First-principles data

Calculations on the (100) surface plane of Fe4Ge2Y [P42/mnm, no. 136] (7.1 Å slab) with r2SCAN meta-GGA yield a calculated electronic band gap of 0.0 eV.

Calculations on MnS6V2 [C2/m, no. 12] with HSE06+D3(BJ) (remark: doubtful) yield a calculated electronic band gap of 0.0 eV.

With HSEsol, we obtain for the (001) surface plane of Mo8Nb3W [Immm, no. 71] (4.7 Å slab) a calculated electronic band gap of 0.0 eV.

Measurements on In3Se4 (phase not stated) find an optical gap of 0.55 eV (approximate, self-doped n-type). With HSE06 hybrid DFT, we obtain for the (110) surface plane of In3Se4 [C2/m, no. 12] (7.6 Å slab) a calculated electronic band gap of 0.0 eV.

With r²SCAN+rVV10, we obtain for a sheet of Cu2CrSe4 [P-42m] (1 layer) a calculated electronic band gap of 0.2 eV.

Calculations on the (11-20) surface of FrYO2 [P63/mmc] (3.5 Å film) with GGA-PBEsol yield a calculated electronic band gap of 2.5 eV.

Calculations on the (101) surface of Rb2PoCl6 [I4/m] (6.0 Å film) with BEEF-vdW yield a calculated electronic band gap of 3.7 eV.

Calculations on the (11-20) surface plane of CoIr3 [P-6m2, no. 187] (6.7 Å slab) with HSE06 hybrid DFT yield a calculated electronic band gap of 0.0 eV.